SevenNet-l3i5 (machine-learned potential) gives the (010) surface of IrCoNiAl3 (Amm2, orthorhombic) (film thickness 6.2 Å) a surface energy of 1.6 J/m². r2SCAN meta-GGA gives Cd3HgZn2S6 (P3m1, trigonal) a theoretical widest gap near the Fermi level of 1.205 eV and a theoretical gap between filled and empty levels of 1.205 eV. DFT (PBEsol) predicts that the Sb_Pb defect (site 4 of 4) in Pb4Sn3Se2Te5 (Cm, monoclinic) (1 out of 12) has a substitution energy of 1.1 eV. r2SCAN meta-GGA predicts that Ag7AuCuSn2 (Cm, monoclinic) (remark: doubtful: the cell and its end members may not have kept one structure) has an energy of mixing from Au8CuSn2 and Ag8CuSn2 in the C2/m structure of -8.535 meV/atom. DFT-LDA predicts that ZrNb2N (P4/nmm, tetragonal) has a density of states within about 0.2 eV of the Fermi level of 0.746 states/eV per atom. N12 gives the neutral Va_Ag defect in AgZn7Ga4 (P-3m1, trigonal) (supercell size: 48 atoms, reference: pure elements) (remark: doubtful: it includes the strain energy of another functional's geometry) a formation energy of 0.9 eV. DFT (PBEsol) predicts that the (11-20) surface of FeCoNi2 (P-3m1, trigonal) (film thickness 7.4 Å) has a density of states within about 0.2 eV of the Fermi level of 1.192 states/eV per atom, a spin polarisation near the Fermi level of -74.93 % and a largest spin moment on one atom of 2.921 μB. MACE-MPA-0 (machine-learned potential) gives a neutral Cu interstitial in SrSbAsO6 (P312) (27-atom cell, from the pure elements) a formation energy of 1.8 eV. r2SCAN+SOC gives the Ge_As defect (site 1 of 5) in In7As5Sb2 (Cm, monoclinic) (1 out of 15) (remark: doubtful: it includes the strain energy of another functional's geometry) a substitution energy of 1.3 eV. SevenNet-l3i5 (machine-learned potential) gives the neutral Va_Mo defect (site 3 of 3) in TiMo3Te8 (Pmm2, orthorhombic) (supercell size: 24 atoms, reference: pure elements) (remark: doubtful: it includes the strain energy of another functional's geometry) a formation energy of 1.5 eV. DFT (PBEsol) gives Ba3HfSn2O9 (P-3m1) a theoretical widest gap near the Fermi level of 2.662 eV and a theoretical gap between filled and empty levels of 2.662 eV. PET-MAD-S 1.6 (machine-learned potential) predicts that Lu substituting for Pd in PdSe2 (Pbca) (1 in 8) has a substitution energy of -2.8 eV.